We ran hybrid DFT (HSE06) on a C-on-O substitution (C_{O}) in bixbyite In2O3 (space group Ia-3, No. 206) (remark: this charge state isn't settled) and found that its distance between C and its nearest neighbor O in the +6 charge state is 1.27 Å and its Δr(C) from the lattice site, q = +6 is 1.59 Å.